First-principles data

AuO2 [P42/mnm]
functional: r2SCAN meta-GGA
shear modulus: 55 GPa
Young's modulus: 151 GPa